[DFT-r2SCAN] rhombohedral Li3Tl3PdO8 in R-3m, rhombohedral: energy of formation = -1.13 eV per atom
[r²SCAN+U+rVV10] triclinic NaCaFe2Cl8 in P-1, triclinic: energy of formation = -1.57 eV per atom